Computed values

Crystal & Space group & Case & Method & Remark & Surface energy per unit area [J/m^2] \\
\hline
SrTe & P63/mmc & (10-10) surface, 11.9 Å film & vdW-DF2 & doubtful: it includes the strain energy of another functional's geometry & 0.57 \\
CdSbP & C2 & (100) surface, 4.4 Å film & r2SCAN+SOC & doubtful: it includes the strain energy of another functional's geometry & 0.42 \\
tetragonal GaPd₂SiSr & P4/nmm & (100) surface plane, 4.3 Å film & GGA-PBEsol & - & 1.03 \\
cubic CoNiTiZn & F4̄3m & (110) surface plane, 4.1 Å film & HSE & doubtful: it includes the strain energy of another functional's geometry & 1.96 \\
Cu4Zn3Al2 & P-3m1 & (10-10) surface, 3.6 Å film & GGA-PBEsol & - & 1.52 \\
orthorhombic Ca₂In₃ & Fdd2 & (100) surface plane, 10.8 Å film & r²SCAN & - & 0.74 \\
EuRh2Ge2 & I4/mmm & (100) surface, 6.2 Å film & MACE-MPA-0 (machine-learned potential) & - & 1.24 \\
orthorhombic CuO₂Rb & Cmcm & (100) surface plane, 12.1 Å film & r²SCAN & - & 0.27 \\
orthorhombic BaSi & Pnma & (010) surface plane, 4.1 Å film & GGA-PBEsol & - & 0.61 \\
trigonal As₂Ge₂KNa & P3m1 & (112̄0) surface plane, 5.7 Å film & HSE & - & 0.35 \\
CaScHf2N4 & Imma & (110) surface, 6.9 Å film & LDA & doubtful: it includes the strain energy of another functional's geometry & 1.67 \\
RuCoNi & C2/m & (100) surface, 20.9 Å film & LDA & doubtful: it includes the strain energy of another functional's geometry & 3.11 \\
tetragonal BaPt₂Zn₄ & P4₂/mnm & (100) surface plane, 7.9 Å film & MACE-MPA-0 (machine-learned potential) & - & 0.88 \\
trigonal Co₇Ti₅ & P3̄m1 & (101̄0) surface plane, 4.1 Å film & MEAM (force field) & - & 2.81 \\
tetragonal LuPb₂ & I4/mmm & (110) surface plane, 10.9 Å film & HSE & doubtful: it includes the strain energy of another functional's geometry & 0.63 \\
tetragonal Al₅PdRh₄ & P4/mmm & (110) surface plane, 8.3 Å film & r²SCAN & - & 1.92 \\